Calculated properties

| formula | space group | case | theory | remark | result |
|---|---|---|---|---|---|
| (100) Zn₆PdSc₂ surface | C2/m, monoclinic | 9.0 Å film | SevenNet-0 (machine-learned potential) | doubtful | surface energy 1.01 J/m2 |
| ordered Mg₀.₂₅Cd₀.₇₅S₀.₂₅Se₀.₇₅ | Cm, monoclinic | - | HSE06 | - | lattice constant a 15.73 Å; lattice constant b 4.276 Å; lattice constant c 7.382 Å; density 4.774 g/cm³; mean distance to the nearest neighbour 2.570 Å; β of the conventional cell 117.9 ° |
| Pt₉Mg₂Sb | P4/mmm, tetragonal | neutral Vac_Mg, 24-atom cell | r2SCAN | - | density of states within about 0.4 eV of the Fermi level 0.659 states/eV per atom |
| GaAg₂BaGe | P4/nmm, tetragonal | - | r2SCAN-L | doubtful | density of states within about 0.2 eV of the Fermi level 0.512 states/eV per atom |
| Pd2InSb | P21/c | - | N12 | doubtful: it includes the strain energy of another functional's geometry | formation energy -0.52 eV/atom |
| SnK₂Br₄ | C2/m, monoclinic | - | PBEsol | - | volume 34.3 Å³/atom |
| Zr2WTiTe8 | C2/m | sheet, 2 layers | optB86b-vdW | - | density of states within about 0.2 eV of the Fermi level 0.623 states/eV per atom |
| Zn₆PdNiRh₄ | I4/mmm, tetragonal | - | mTASK | - | density of states within about 0.4 eV of the Fermi level 0.461 states/eV per atom |
| Sn₃Pd₁₂Nb | P4/mmm, tetragonal | As_Sn (site 2 of 2), 1 in 6 | r2SCAN | - | substitution energy 1.35 eV |
| AlCuPdRh | F-43m, cubic | neutral Cu_Rh, 32-atom cell, from the pure elements | N12 | - | formation energy 0.79 eV |
| (010) Al₅Ir₆Zr surface | Cmmm, orthorhombic | 18.8 Å film | MACE-MPA-0 (machine-learned potential) | - | surface energy 1.84 J/m2 |
| GaPt₇Ca₂Si₃ | I-4m2, tetragonal | neutral Vac_Pt (site 2 of 4), 26-atom cell | PBEsol | - | density of states within about 0.4 eV of the Fermi level 0.290 states/eV per atom |
| (100) magnesium dicarbide surface | P4₂/mnm, tetragonal | 15.7 Å film | HSE06 | - | electron affinity 3.89 eV |
| (100) Zr₃SiN surface | Cmcm, orthorhombic | 6.9 Å film | PBEsol | - | density of states within about 0.2 eV of the Fermi level 0.926 states/eV per atom |
| InPtRh₂ | I4/mmm, tetragonal | Cd_In, 1 in 8 | PBEsol | - | density of states within about 0.4 eV of the Fermi level 1.091 states/eV per atom |
| (100) Co₂FeCr surface | I-4m2, tetragonal | 6.9 Å film | r2SCAN | doubtful | density of states within about 0.2 eV of the Fermi level 0.917 states/eV per atom; spin polarisation near the Fermi level -36.88 %; largest spin moment on one atom 3.102 μB |
| CoMn | Pmma, orthorhombic | - | r2SCAN+SOC | - | density of states within about 0.2 eV of the Fermi level 0.847 states/eV per atom |
| BaWN3 | C2/m | (010) surface, 3.9 Å film | r2SCAN | - | ionization energy 2.92 eV |
| (10-10) NiPtCo₂Fe₂ surface | P-3m1, trigonal | 14.0 Å film | LDA | - | density of states within about 0.2 eV of the Fermi level 0.879 states/eV per atom; spin polarisation near the Fermi level -59.82 %; largest spin moment on one atom 3.098 μB |
| Ag₂SrS₂ | I4₁/amd, tetragonal | - | r2SCAN+D3(BJ) | - | calculated widest gap near the Fermi level 2.422 eV; calculated gap between filled and empty levels 2.422 eV |
| Ga₄InNAs₄ | Cm, monoclinic | - | vdW-DF3-opt1 | - | calculated band gap 0.00 eV |
| NbTiHf₂N₄ | I-4m2, tetragonal | neutral Vac_Hf (site 1 of 2), 32-atom cell, from the pure elements | PBEsol | - | formation energy 2.85 eV |
| Au₃Ni₈Sc | R3m, rhombohedral | - | vdW-DF2 | - | density of states within about 0.4 eV of the Fermi level 1.086 states/eV per atom |
| Pd2AuCu3 | P4/mmm | (110) surface, 4.3 Å film | r2SCAN+rVV10 | - | surface energy 1.75 J/m2 |